Calculated properties

When a Si atom (bonded to 4 Si at 2.36 to 2.51 Å; 4.2 Å from the defect's centre; 8.1 Å into the Si from the interface) at interstitial H (charge -1; 8.1 Å into the Si from the interface) in a stack of Si3N4 on (001) silicon is calculated with PBEsol ΔSCF on HSE06 geometries (remark: atoms' shifts narrowly missed their lab check; one small model of the interface; the frozen core made Si's shifts 12% too large in test molecules), the ΔEB(Si 2p) referenced to the mean EB inside the Si without the defect is -0.62 eV, the initial-state contribution to the Si 2p core-level shift relative to the mean line position inside the defect-free Si is -0.52 eV and the final-state component of the Si 2p CLS (vs. defect-free Si interior average) is -0.10 eV.